## (001)-oriented anatase TiO2 after surface hydroxylation (4.7 × 10¹⁴ terminal OH groups/cm²), O atom (bonded to Mo) of intact adsorbed MoO2Cl2, θ = 0.78 nm⁻²
HSE06 ΔSCF on r²SCAN+rVV10 geometries results
remark: its lab check passed, but had no case like this; the real surface's full reconstruction is left out
core-level O 1s binding energy (from the vacuum level of the adsorbate-free surface, calibrated to one measured line): 537.30 eV
core-level O 1s binding-energy shift (relative to the substrate's own line): 1.54 eV